DFT results

Compound, Symmetry, Case, Theory, Formation energy [eV]
InAgMg2Ba, I4mm, "neutral O interstitial, 45-site supercell, all Δμ = 0 relative to the elemental phases", SevenNet-l3i5 (machine-learned potential), -3.3